Within r2SCAN, a (110) slab of L12 SnPd₃ is found to have a work function φ of 4.60 eV.